B3LYP-D4/C-PCM with 12 explicit outer waters gives aqueous-phase [Sn(C$_2$H$_8$N$_2$)(H$_2$O)$_2$]2+ (seesaw, singlet, ligand bound by 2 amine N; ligand, in any protonation state: ethylenediamine) an average bond distance between Sn and the amine N of the ligand of 2.346 Å, an average Sn–O$_w$ bond distance of 2.508 Å, a hydrogen-bond number N$_{HB}$ (donor: solute, acceptor: outer waters) of 5 and a number of H-bonds accepted from outer-shell waters of 1.